## LaZn$_{3}$Ca$_{2}$ in P4/mmm
SCAN+rVV10 results
density of states within about 0.2 eV of the Fermi energy: 0.801 states/eV per atom

## In$_{2}$PtRhTi$_{2}$ in P-6m2
HSE06 hybrid DFT results
remark: without LO-TO splitting
maximum zone-center phonon frequency (no LO-TO splitting): 246 cm-1